Calculated properties

LaVNiP2 in I-4m2
functional: optPBE-vdW
electronic density of states near the Fermi level (within about 0.2 eV): 0.693 states/eV per atom
spin polarization near the Fermi level: 9.74 %
largest local spin magnetic moment μ_spin: 1.176 μ_B

Hf2TiRh3 (101) surface in P4/mmm, thickness t = 8.8 Å
functional: MS0
electronic density of states near the Fermi level (within about 0.2 eV): 0.841 states/eV per atom